formula, symmetry, case, method, remark, net magnetization [Bohr magnetons per atom]
intermetallic CoAgAl2, P-3m1, -, GAM, -, 0.25
intermetallic FeCoPt4Ni4(110) slab, P4mm, slab thickness = 5.6 Å, DFT (PBEsol), -, 0.91
strontium ruthenium osmium oxide SrRuOsO6, P312, "(11-20) surface, slab thickness = 5.3 Å", mBEEF, -, 0.00
titanium vanadium nitride TiVN, P3m1, "(11-20) surface, slab thickness = 7.2 Å", optB88-vdW, -, 0.14
ScFeC2, P4/nmm, -, MGGAC, -, 0.49
intermetallic TiHg, -, "(101) slab, thickness ~14 Å, Ag replacing the outermost Hg atoms", r2SCAN meta-GGA, -, 0.67
titanium manganese oxide TiMn2O6, P-31m, "(10-10) surface, slab thickness = 4.1 Å", HSE06 hybrid DFT, not the ground state, 0.67
USiS, P4/nmm, "(100) surface, 3.7 Å film", r2SCAN meta-GGA, -, 0.88
intermetallic CrRh5(010) slab, Cmmm, slab thickness = 16.8 Å, DFT (PBEsol), -, 0.13
intermetallic Co3PtNi3(0001) slab, P63/m, slab thickness = 8.2 Å, HSE06 hybrid DFT, -, 1.35
rhenium iron phosphide ReFeP, Pnma, "(010) surface, slab thickness = 7.5 Å", HSE06 hybrid DFT, -, 0.66
intermetallic CrCo5Ga4(110) slab, P4/mmm, slab thickness = 8.0 Å, HSE06 hybrid DFT, -, 0.99